According to GGA-PBE, Hg substituting for Al (site 2 of 2) in D022 TiAl3 (I4/mmm) (1 in 27) (remark: doubtful: it includes the strain energy of another functional's geometry) has a substitutional energy of 1.11 eV.
At the PET-OMat-S (machine-learned potential) level, a Bi-for-Mo substitution (Bi(Mo)) in CMoN₃Ti₃ (Amm2, orthorhombic) (site fraction 1/4) shows a substitutional energy of 5.35 eV.
According to GGA-PBEsol, a Nb-for-Mo substitution (Nb(Mo)) in MoSi₄Ti₃ (Pmmm, orthorhombic) ((010) biaxial strain ε∥ = -1.5% (ordered-cell indexing), 1 of 4 sublattice sites) has a substitutional energy of -0.39 eV.
According to r²SCAN, a B-for-Si substitution (B(Si)) (site 1 of 3) in Ge₅Si₃ (R3m, rhombohedral) (site fraction 1/12) (remark: doubtful: it includes the strain energy of another functional's geometry) has a substitutional energy of 1.07 eV.
According to GGA-PBE, a Ge-for-Si substitution (Ge(Si)) (site 3 of 4) in C₅Si₄Sn (P3m1, trigonal) (site fraction 1/12) (remark: doubtful: it includes the strain energy of another functional's geometry) has a substitutional energy of 1.14 eV.
According to PET-OMat-S (machine-learned potential), Nb substituting for Zr (8-fold site) in Zr3TiO8 (I-42m) (1 in 12) has a substitutional energy of 3.04 eV.
At the PW91 level, a Fe-for-Nb substitution (Fe(Nb)) in Ba₂NbO₆Zr (Fm3̄m, cubic) (site fraction 1/4) (remark: doubtful: it includes the strain energy of another functional's geometry) shows a substitutional energy of 3.43 eV.
At the SevenNet-l3i5 (machine-learned potential) level, a Ga-for-Ti substitution (Ga(Ti)) in titanium dioxide (TiO₂) (Fd3̄m, cubic) (site fraction 1/8) shows a substitutional energy of 4.92 eV.
At the GGA-PBE level, an O-for-N substitution (O(N)) (next to 3 Hf and 3 Zr) in CHf₂N₃Zr₂ (R3̄m, rhombohedral) (site fraction 1/12) shows a substitutional energy of -1.50 eV.
According to PBE+D3(BJ), Bi substituting for Te in ZnTe (F-43m) (1 in 16) (remark: doubtful: it includes the strain energy of another functional's geometry) has a substitutional energy of 1.91 eV.
According to GGA-PBEsol, a Ta-for-Zr substitution (Ta(Zr)) in rock-salt zirconium carbide (Fm3̄m, cubic) (site fraction 1/16) has a substitutional energy of 0.19 eV.
According to PET-MAD-S 1.6 (machine-learned potential), an Al-for-In substitution (Al(In)) in InN₄Sc₃ (Cmmm, orthorhombic) (site fraction 1/4) has a substitutional energy of -2.44 eV.
At the PBE+D3 level, a Cl-for-Se substitution (Cl(Se)) (site 1 of 2) in S₃Se₂Sn₄Te₃ (Pm, monoclinic) (site fraction 1/4) shows a substitutional energy of -0.88 eV.
According to MACE-MPA-0 (machine-learned potential), a C-for-N substitution (C(N)) (site 6 of 8) in Ge₅N₈Si (Cc, monoclinic) (site fraction 1/16) has a substitutional energy of 2.52 eV.
According to GGA-PBEsol, a Ge-for-Al substitution (Ge(Al)) in aluminum phosphate (AlPO₄) (I4̄, tetragonal) (site fraction 1/5) has a substitutional energy of 5.98 eV.
At the PBE+D3(BJ) level, a Br-for-Se substitution (Br(Se)) in PtSeTe (P3m1, trigonal) (site fraction 1/9) shows a substitutional energy of 0.34 eV.